First-principles data

DFT-PBEsol gives rhombohedral IrCsS₂ [R3̄m, no. 166] (remark: without LO-TO splitting) a highest-frequency Γ mode without LO–TO splitting of 337 cm-1.

MACE-MPA-0 (machine-learned potential) gives AgPbBi [C2/m] (remark: doubtful: the cells may differ in a second way, such as a distortion that only some of them made, so their differences needn't come from the stated change; without LO-TO splitting) a highest-frequency Γ mode without LO–TO splitting of 93 cm-1.

PET-MAD-S 1.6 (machine-learned potential) gives Cu2In4SbAsTe4 [C222] (remark: without LO-TO splitting) a highest-frequency Γ mode without LO–TO splitting of 206 cm-1.

HISS+SOC gives Cu3Au-type CdPt₃ (remark: without LO-TO splitting) a highest-frequency Γ mode without LO–TO splitting of 195 cm-1.

DFT-PBEsol gives rhombohedral lithium indium telluride [R3̄m, no. 166] (remark: without LO-TO splitting) a highest-frequency Γ mode without LO–TO splitting of 235 cm-1.

DFT-r2SCAN gives Hf2RuZn [Fm-3m] (remark: without LO-TO splitting) a highest-frequency Γ mode without LO–TO splitting of 178 cm-1.

PET-OMat-S (machine-learned potential) predicts that LiCa2AgBr6 [R3] (+3% uniaxial strain along [1-100]) (remark: without LO-TO splitting) has a highest-frequency Γ mode without LO–TO splitting of 215 cm-1.

rVV10 gives monoclinic AlSiTe₃ [C2/m, no. 12] (+1% (001) biaxial strain) (remark: without LO-TO splitting) a highest-frequency Γ mode without LO–TO splitting of 466 cm-1.

DFT-r2SCAN predicts that HfTaPt10 [C2/m] (-2% biaxial strain in the (001) plane) (remark: without LO-TO splitting) has a highest-frequency Γ mode without LO–TO splitting of 192 cm-1.

DFT-r2SCAN predicts that ZnIr2Ga [Fm-3m] (on the lattice of ZnCo2Ga) (remark: without LO-TO splitting) has a highest-frequency Γ mode without LO–TO splitting of 306 cm-1.

HSEsol gives Ta5Mn [P4/mmm] (remark: without LO-TO splitting) a highest-frequency Γ mode without LO–TO splitting of 274 cm-1.

GFN1-xTB (tight binding) predicts that InGa5P6 [Pmm2] (remark: without LO-TO splitting) has a highest-frequency Γ mode without LO–TO splitting of 354 cm-1.

DFT-r2SCAN predicts that YCuPdIn [F-43m] (remark: without LO-TO splitting) has a highest-frequency Γ mode without LO–TO splitting of 179 cm-1.

DFT-PBEsol predicts that orthorhombic Ag₂Y₃ [Cmmm, no. 65] (remark: without LO-TO splitting) has a highest-frequency Γ mode without LO–TO splitting of 161 cm-1.

DFT-HSE06 gives hexagonal SnAg₅ [P6̄2m, no. 189] (+1% (0001) biaxial strain) (remark: without LO-TO splitting) a highest-frequency Γ mode without LO–TO splitting of 152 cm-1.

HSE03 gives tetragonal In₂AuSrGe [I4mm, no. 107] (remark: without LO-TO splitting) a highest-frequency Γ mode without LO–TO splitting of 208 cm-1.

PET-OMat-S (machine-learned potential) gives cubic IrRh₃ [Pm3̄m, no. 221] (+3% uniaxial strain parallel to [001]) (remark: without LO-TO splitting) a highest-frequency Γ mode without LO–TO splitting of 212 cm-1.

DFT-HSE06 gives LaInSi2 [P-3m1] (remark: without LO-TO splitting) a highest-frequency Γ mode without LO–TO splitting of 314 cm-1.

DFT-PBEsol predicts that tetragonal Na₄Fr₄Te₃Se [I4mm, no. 107] (+2% uniaxial strain parallel to [110]) (remark: without LO-TO splitting) has a highest-frequency Γ mode without LO–TO splitting of 182 cm-1.

DFT (LDA) predicts that WMoRuPt [Pmmm] (remark: without LO-TO splitting) has a highest-frequency Γ mode without LO–TO splitting of 212 cm-1.

MACE-MPA-0 (machine-learned potential) gives MgRh2Si [P4/mmm] (remark: without LO-TO splitting) a highest-frequency Γ mode without LO–TO splitting of 358 cm-1.

DFT-PBEsol predicts that cubic LuBa₂PO₆ [Fm3̄m, no. 225] (remark: without LO-TO splitting) has a highest-frequency Γ mode without LO–TO splitting of 753 cm-1.

DFT-r2SCAN predicts that V2WRu [Fm-3m] (at 3 GPa) (remark: without LO-TO splitting) has a highest-frequency Γ mode without LO–TO splitting of 278 cm-1.

DFT-PBEsol predicts that hexagonal SnNb₄C₂P [P6̄m2, no. 187] (remark: without LO-TO splitting) has a highest-frequency Γ mode without LO–TO splitting of 637 cm-1.

DFT-PBEsol predicts that rhombohedral In₅P₂Sb₃ [R3m, no. 160] (remark: without LO-TO splitting) has a highest-frequency Γ mode without LO–TO splitting of 300 cm-1.

N12 gives tetragonal SnNi₂Au [P4/mmm, no. 123] (remark: without LO-TO splitting) a highest-frequency Γ mode without LO–TO splitting of 209 cm-1.

DFT-HSE06 predicts that InCu [P63/mmc] (remark: without LO-TO splitting) has a highest-frequency Γ mode without LO–TO splitting of 241 cm-1.

r2SCAN+D3(BJ) gives CaY2F8 [C2/m] (remark: without LO-TO splitting) a highest-frequency Γ mode without LO–TO splitting of 537 cm-1.

DFT-HSE06 predicts that CmPd2 [Fd-3m] (remark: not the ground state; without LO-TO splitting) has a highest-frequency Γ mode without LO–TO splitting of 250 cm-1.

PET-OMat-S (machine-learned potential) predicts that Hf2ZrGa3Al6 [Fmmm] (at 6 GPa) (remark: without LO-TO splitting) has a highest-frequency Γ mode without LO–TO splitting of 349 cm-1.

DFT-r2SCAN gives monoclinic Zn₂Hg₃STe₄ [Cm, no. 8] (remark: without LO-TO splitting) a highest-frequency Γ mode without LO–TO splitting of 285 cm-1.

PET-OMat-S (machine-learned potential) predicts that tetragonal SnTaTiHf [P4mm, no. 99] (remark: without LO-TO splitting) has a highest-frequency Γ mode without LO–TO splitting of 227 cm-1.